Computed values

formula, symmetry, case, functional, remark, result
BaLaNO, Pca2₁, "(100) face, 3.7 Å film", r²SCAN, -, electron affinity (EA) 1.04 eV
Sr₃SSe₂, Immm, "neutral S vacancy, 30-atom cell", B3LYP, -, computed largest energy gap near the Fermi level 2.109 eV; computed energy gap between occupied and unoccupied states 1.330 eV; total spin magnetic moment of the cell 0.000 μB; largest on-site spin moment 0.000 μB
Co₅Ga₄Al, P4/mmm, -, HSE06, doubtful: it includes the strain energy of another functional's geometry, ΔH_f -0.14 eV atom⁻¹
Ba₈CuGa₂, C2/m, "(110) face, 10.8 Å film", vdW-DF3-opt2, -, DOS within ~0.2 eV of E_F 1.279 states/eV per atom